Calculated properties

| Crystal | Space group | System | Functional | Remark | Result | expt. |
|---|---|---|---|---|---|---|
| monoclinic AuCu₃Sn₄ | P2/m | biaxial ε_∥ = +1%, (001) plane | DFT (PBEsol) | - | longest center-to-vertex distance in the Au coordination polyhedron 2.816 Å; strain perpendicular to the (001) plane -1.282 % | - |
| W₂MoS₆ | - | isolated sheet, uniaxial strain of +4.8% parallel to the shortest primitive vector | DFT (PBEsol) | - | in-plane lateral strain -1.120 % | - |
| AlSc2N3 | Immm | - | DFT (PBE) | doubtful | min. optical phonon freq. at Γ (imag. as negative) 42.05 cm⁻¹ | - |
| EuZnF4 | Cmcm | - | PBE+U | - | unit-cell parameter a 4.174 Å; b 15.39 Å; c-axis lattice parameter 5.633 Å | - |
| monoclinic Al₃As₂PO₁₂ | C2 | ε_[001] = +1.6%, uniaxial | DFT (PBE) | - | average volume per atom 14 A^3/atom | - |
| Hf2V2Si3Ge | Pm | - | DFT (PBE) | - | electronic DOS in a window of about ±0.2 eV centered on the Fermi energy 0.566 states/eV per atom | - |
| TaNbTe₄ | - | isolated sheet | DFT (PBEsol) | - | electronic DOS in a window of about ±0.2 eV centered on the Fermi energy 0.960 states/eV per atom | - |
| cubic CaY | Pm3̄m | ε_[110] = -3%, uniaxial | DFT (r2SCAN) | - | electronic DOS in a window of about ±0.2 eV centered on the Fermi energy 1.634 states/eV per atom; ⟨v_F⟩ 2.329 10⁵ m/s; E_strain 2.544 meV/atom; uniaxial stress (+ tensile, − compressive) -0.831 GPa | - |
| orthorhombic InSb | Immm | -1.5% equibiaxial strain in (100), other strain components zero | DFT (PBE) | - | electronic DOS in a window of about ±0.2 eV centered on the Fermi energy 0.411 states/eV per atom; ⟨v_F⟩ 12.00 10⁵ m/s; E_strain 4.879 meV/atom; average in-plane stress (tensile positive) -1.828 GPa | - |
| monoclinic MgCd₂ZnS₄ | Cm | - | PBE0 | - | calculated electronic band gap 3.5 eV | - |
| orthorhombic ScLuTa₂O₈ | Imm2 | - | DFT (PBE) | - | hole effective mass m_h* harmonically averaged over directions 2.250 m0 | - |
| orthorhombic HfTi₃Si₄ | Pmc2₁ | - | DFT (LDA) | - | electronic DOS in a window of about ±0.4 eV centered on the Fermi energy 0.374 states/eV per atom; energy relative to the Pm ordering 8.031 meV/atom | - |
| CoNiSi2 | Pmc21 | at 3 GPa | DFT (PBE) | - | electronic DOS in a window of about ±0.2 eV centered on the Fermi energy 0.337 states/eV per atom | - |
| monoclinic Sc₅AlN₆ | P2/m | - | DFT (PBEsol) | - | density ρ 4.340 g/cm^3; nearest-neighbor distance averaged over all atoms 2.184 Å; unit-cell parameter a 5.406 Å; b 3.116 Å; c-axis lattice parameter 7.628 Å; conventional unit cell angle β 90.31 degrees | - |
| orthorhombic Ba₄Y₂Mn₇O₁₅ | Cmmm | - | PBE+U | - | average volume per atom 15 A^3/atom | - |
| alpha-WO₃ | P4/nmm | biaxial ε_∥ = -1.5%, (110) plane | DFT (PBE) | without LO-TO splitting | highest Γ-point phonon frequency 1050 cm⁻¹ | - |
| tetragonal BaTiO3 | P4mm | +5.4% shear strain between [110] and [001] | PBE0 | doubtful: the cells may differ in a second way, such as a distortion that only some of them made, so their differences needn't come from the stated change | calculated electronic band gap 4.3 eV | unstrained BaTiO3 (P4mm): band gap 3.05 eV (ceramic, 298 K) |
| tetragonal Cd₂SeS | P4̄m2 | ε_[100] = +2%, uniaxial | DFT (PBEsol) | without LO-TO splitting | highest Γ-point phonon frequency 251 cm⁻¹ | - |
| Ni2Cl3Br | C2/m | +3% biaxial strain in the (001) plane, other dimensions held | rev-vdW-DF2 | - | magnetization M 0.7 μ_B/atom | - |
| monoclinic CsRbCl₈ | Pc | biaxial ε_∥ = +0.75%, (100) plane | DFT (PBE) | doubtful | average volume per atom 34 A^3/atom | - |
| Mg2AsI | P3m1 | -2.25% biaxial strain in the (10-10) plane | GW (G0W0@PBE) | - | calculated lowest direct band-gap energy E_dir 2.716 eV | - |
| cubic K₂MgZrO₄ | F4̄3m | - | MACE-MPA-0 (machine-learned potential) | - | E_form -2.4 eV atom⁻¹ | - |
| PdIn | Pm-3m | at 7.5 GPa | DFT (PBE) | - | average volume per atom 17 A^3/atom | - |
| hexagonal Eu₂AgCuAs₂ | P6̄m2 | - | DFT (PBE) | doubtful | electronic DOS in a window of about ±0.2 eV centered on the Fermi energy 0.071 states/eV per atom; electron spin polarization in an energy window around E_F 80.07 % | - |